formula	space group	system	method	remark	surface energy σ [J/m2]
hexagonal MgYbGa$_4$	P$\bar{6}$m2	(11$\bar{2}$0) slab, slab thickness = 10.9 Å	HSE06	doubtful: it includes the strain energy of another functional's geometry	0.97
NbO-type WN	-	(110) slab, slab thickness = 3.9 Å	HSE06	doubtful: it includes the strain energy of another functional's geometry	4.04
tetragonal La$_4$YGa$_5$	P4/mmm	(101) slab, slab thickness = 14.4 Å	r2SCAN	-	1.17
tetragonal FePdNi	I4mm	(100) slab, slab thickness = 5.2 Å	HSE06	doubtful: it includes the strain energy of another functional's geometry	1.59
monoclinic MgCu$_2$SiSe$_3$Te	Cm	(010) slab, slab thickness = 8.2 Å	r2SCAN+SOC	-	0.53
In2Ga3AsSb4	R3m	(11-20) surface, 8.8 Å film	SOGGA	doubtful: it includes the strain energy of another functional's geometry	0.51
rhombohedral Zr$_2$ZnN	R$\bar{3}$m	(11$\bar{2}$0) slab, slab thickness = 6.5 Å	PET-OMat-S (machine-learned potential)	-	1.73
tetragonal Li$_2$PbGeSe$_4$	I$\bar{4}$2m	(100) slab, slab thickness = 3.4 Å	r2SCAN	-	0.38